Simulation summary

* NaScTiO4 [Pnma]: r2SCAN+rVV10 formation energy per atom -3.28 eV per atom
* HgNi2Ba2 [No. 65]: DFT (r2SCAN) calculated E_gap 0.00 eV
* La3YO6 [R-3]: hybrid DFT (HSE06) (remark: without LO-TO splitting) highest-frequency Γ mode without LO–TO splitting 563 1/cm
* SrV2O6 [Pnma]: r2SCAN+U crystallographic density D_x 4.22 g/cm3, energy above the convex hull of competing phases -5 meV per atom
* α-MoO3 [No. 62]: r2SCAN+D4 lowest zone-center optical phonon frequency 44 1/cm, wavenumber of the highest vibrational mode at the Brillouin zone center with TO–LO splitting 1063 1/cm, cross-plane static permittivity ε_s 6.35
* stetindite (CeSiO4): DFT (r2SCAN) elastic shear modulus 62 GPa, Young modulus 165 GPa
* cubic BAs(210) [No. 216]: r2SCAN+rVV10 (remark: may be polar) E_surf 2.05 J/m²
* AgIn8P7F48 [No. 1]: hybrid DFT (HSE06) calculated lowest direct bandgap 3.49 eV